Simulation summary

Crystal, Space group, System, Theory, Remark, Result
monoclinic Tl2Cu2Hf3Se8, "C2/m, no. 12", -, HSE06, -, computed band gap 1.3 eV
tetragonal Ga2SiTe (101) surface, "I-42d, no. 122", -, r2SCAN+rVV10, -, semilocal electron affinity 3.70 eV; semilocal ionisation energy 4.71 eV
monoclinic Cu2CdSnSe3S, "Cm, no. 8", Cu interstitial, a hydrogen-like model (on r2SCAN's band mass), a hydrogen-like estimate, "defect's donor level, below the conduction-band bottom 0.01 eV; defect's deepest level, from the nearer band edge 0.01 eV"
tetragonal BaSrTi2O6 (BST 50/50), "I4mm, no. 107", "(001) surface, another cut", r2SCAN, may be polar, surface energy 1.3 J/m²
palmierite-type Ba3Nb2O8, -, -, DD-r2SCANH with spin-orbit coupling, -, computed band gap 7.5 eV
monoclinic K2Dy4Cu4S9, "C2/m, no. 12", neutral Cu-site vacancy, r2SCAN, 4f moments left out, change of the net moment by a vacancy 0.00 μB
MnP-type nickel monogermanide (001) surface, -, no spin, r2SCAN, -, work function 4.6 eV
cubic Dy4Sb3, "I-43d, no. 220", -, r2SCAN, -, formation energy -1.2 eV per atom